Calculated properties

[HSE06 hybrid DFT] Ge1 Pd1 Y2 (110) (P2_1/m, no. 11), film 10.0 angstroms in thickness: work function = 4.20 eV
[DFT (PBEsol)] Ca3 Y1 (110) (P4/nmm, no. 129), film 8.0 angstroms in thickness: work function = 2.82 eV
[PET-OMat-S (machine-learned potential)] Pt7Cu5 (Pmm2), neutral H interstitial, 36-atom cell, Cu-rich: formation energy = 0.30 eV
[DFT-LDA] S6 Sn3 Te2 Ti1 (P3m1, no. 156), neutral interstitial tellurium (Te_i), supercell size: 36 atoms (remark: doubtful: the cells may differ in a second way, such as a distortion that only some of them made, so their differences needn't come from the stated change): density of states within about 0.4 eV of the Fermi level = 0.365 states/eV per atom